Simulation summary

compound	system	functional	remark	alloy formation energy referenced to the corresponding PtSSe and PtTeSe sheets [meV per atom]
Pt3TeS2Se3	2D sheet	PET-OMat-S (machine-learned potential)	doubtful: the cell and its end members may not have kept one structure	-4.270